Calculated properties

Q: What does r2SCAN give for CsPo [Pbam] (+2% biaxial strain in the (001) plane)?
A: The hole mass (harmonic mean over directions) is 0.591 m_e.

Task: estimate the r2SCAN+D3(BJ) result for C₂H₂N₆O₄ [P2₁/c] (remark: doubtful).
Answer: hole mass (harmonic mean over directions) 6.024 m_e

Task: estimate the SG4 result for Au₂In₂S₃Te [C2] (remark: doubtful).
Answer: hole mass (harmonic mean over directions) 0.999 m_e

Q: What does PBEsol give for NaCrSe₂ [P3̄m1] (remark: doubtful)?
A: The hole mass (harmonic mean over directions) is 3.114 m_e.